formula  space group  system  functional  remark  result
wurtzite AlN  -  Ni substituting for Al (NiAl), charge -1, spin 1, about Cs symmetry, nucleus: Al with 4 N at 1.86 to 1.90 Å, 3.04 Å from the atom with the most spin  PBEsol on HSE06 geometries  the isotropic part lacks core polarization  isotropic ²⁷Al hyperfine coupling a 4.04 MHz; axial ²⁷Al hyperfine coupling b (A∥ = a + 2b) 0.72 MHz
the product complex of the gas-phase ligand exchange Ti(CH3)I3 + Al(CH3)3 → Ti(CH3)2I2 + Al(CH3)2I  -  singlet  ωB97M-V//ωB97X-D3(BJ)  not checked against measurements  enthalpy at 298 K relative to the separated reactants -56.5 kJ/mol
N on O's site near the interface of amorphous SiO2 on amorphous InGaZnO4  -  5.5 Å into the amorphous SiO2 from interface 1, at a site bonded to 2 Si  HSE06  one site in one model; one charge is only metastable; this method missed its lab check  transition level above valence band of amorphous InGaZnO4 (0/-1) 2.86 eV; transition level below conduction band of amorphous InGaZnO4 (0/-1) -0.23 eV; transition level above valence band of amorphous SiO2 (0/-1) 3.60 eV; transition level below conduction band of amorphous SiO2 (0/-1) 3.87 eV
TiB2  P6/mmm, No. 191  V impurity, rich limits from the elemental reference phases or the onset of spontaneous vacancy formation, neglecting secondary compound phases  optB86b-vdW on r2SCAN geometries  not checked against measurements; may not be converged with the cell's size; this route is in doubt  equilibrium activation energy of diffusion as an interstitial, from its most stable site (Ti-rich) 9.35 eV; equilibrium activation energy of diffusion as an interstitial, from its most stable site (B-rich) 12.64 eV